First-principles data

compound	case	functional	remark	Arrhenius activation energy of molecular desorption (250 °C) [eV]	log10 of the rate constant of molecular desorption in s⁻¹ (150 °C)	log10 of the rate constant of molecular desorption in s⁻¹ (250 °C)	log10 of the rate constant of molecular desorption in s⁻¹ (350 °C)
amorphous SiO₂ with 4.1×10¹⁴ OH/cm²	(cyclopentadienyl)indium adsorbed on a full inhibitor layer of (dimethylamino)trimethylsilane (bound by SiMe3(NMe2) + H* → SiC3H9* + C2H7N; 2.8 per nm²), less one molecule per cell,, lateral cell area: 1.45 nm²	transition-state theory on ωB97M-V//r2SCAN+rVV10	not checked against measurements; one patch of a glass that a learned potential made; the slab has a lower form; with estimated vibrations	0.55	9.5	10.8	11.6